DFT results

Q: What does DFT (PBEsol) give for orthorhombic SnSrS2 (Pmm2, No. 25)?
A: The E_f is -1.33 eV per atom.